First-principles data

[rVV10] Hf3S4Te2 (space group C2/m), +2% biaxial strain in the (100) plane (remark: without LO-TO splitting): highest Γ-point phonon frequency = 307 1/cm
[SevenNet-l3i5 (machine-learned potential)] CuPdSb2 (space group P-3m1): enthalpy of formation = -0.25 eV/atom
[rev-vdW-DF2] B2AsN (space group P-4m2), +0.5% biaxial strain in the (001) plane: lowest optical phonon frequency at Γ (imaginary shown as negative) = 313.2 1/cm
[HSE06] HfTaNbC3 (space group I4mm): atomic volume = 11.5 A^3/atom
[revTPSS] HfTiCN (space group P4mm): calculated E_g = 0.00 eV
[PBEsol] Ba2HFCl2 (space group P-4m2): atomic volume = 22.3 A^3/atom
[PET-OMAD-S (machine-learned potential)] MoTa8W3 (space group Immm), at 4 GPa: lowest optical phonon frequency at Γ (imaginary shown as negative) = 85.10 1/cm
[PET-OMat-S (machine-learned potential)] IrAgCu2Al4 (space group P3m1): bulk modulus = 121 GPa